With r2SCAN+rVV10, we obtain for Li4CoN2 in No. 71 a magnetic moment of 0.4 μB/atom.